1. β-Si3N4(0001) with 6.0 NH2 and 6.0 NH per nm², etch step (*N)2Si(OH)2 + HCOOH(g) → (*N)Si(OCHO)(OH)2 + *NH (HCOOH breaking the Si-N back bond; once the site has reacted with 1 H2O; the site also has a dative bond to *NH2), 1.50 nm² cell: rev-vdW-DF2//r2SCAN+rVV10 (remark: r2SCAN+rVV10 missed its lab check on barriers) energy barrier from the adsorbed state 2.89 eV, transition-state energy relative to the separated reactants 2.19 eV, reverse activation energy 3.07 eV
2. methylated a-SiO2 representing SiOCH, with surface densities of 2.8 nm⁻² for Si-CH3 and 1.4 nm⁻² for OH, reaction O-H* + Si3H8 → O-SiH(SiH3)2* + H2, 1.45 nm² cell: HSE06-D3(BJ)//r2SCAN+rVV10 (remark: r2SCAN+rVV10 missed its lab check on barriers; one patch of a glass that a learned potential made; the slab may have a lower form) reaction barrier from the adsorbed state 1.66 eV, transition-state energy relative to the separated reactants 0.99 eV